Calculated properties

## Na2LiIrO4 (space group No. 10), at 600 K
r²SCAN results
cubic forces at classical thermal displacements percent of harmonic: 25
four phonon percent of heat carrying phonons scattering: 20
tunnelling percent of conductivity: 12

## α-lead dioxide, at 300 K
r²SCAN results
cubic forces at classical thermal displacements percent of harmonic: 17
four phonon percent of heat carrying phonons scattering: 5
tunnelling percent of conductivity: 4

## BaAlH5 (space group Pna21), at 300 K
r²SCAN results
cubic forces at classical thermal displacements percent of harmonic: 20
four phonon percent of heat carrying phonons scattering: 12
tunnelling percent of conductivity: 12

## Ca2Si (space group Fm-3m), at 300 K
r²SCAN results
cubic forces at classical thermal displacements percent of harmonic: 18
four phonon percent of heat carrying phonons scattering: 5
tunnelling percent of conductivity: 2

## NbV3O8 (space group No. 8), at 300 K
r2SCAN+U results
cubic forces at classical thermal displacements percent of harmonic: 16
four phonon percent of heat carrying phonons scattering: 7
tunnelling percent of conductivity: 6

## perovskite YGaO3, at 300 K
r²SCAN results
cubic forces at classical thermal displacements percent of harmonic: 14
four phonon percent of heat carrying phonons scattering: 5
tunnelling percent of conductivity: 8

## Zr2FePdBi2 (space group No. 122), at 300 K
r²SCAN results
cubic forces at classical thermal displacements percent of harmonic: 13
four phonon percent of heat carrying phonons scattering: 3
tunnelling percent of conductivity: 3

## Ba3GaS4Br (space group No. 62), at 300 K
r2SCAN+rVV10 results
cubic forces at classical thermal displacements percent of harmonic: 20
four phonon percent of heat carrying phonons scattering: 11
tunnelling percent of conductivity: 26